DFT results

compound  space group  system  functional  computed energy gap [eV]
ordered NaScS$_{1.5}$Te$_{0.5}$  C2  -  HSE06 hybrid DFT  3.38
Pt$_{5}$Sr  P6/mmm  under biaxial strain of -2.4% in the (10-10) plane  r2SCAN meta-GGA  0.00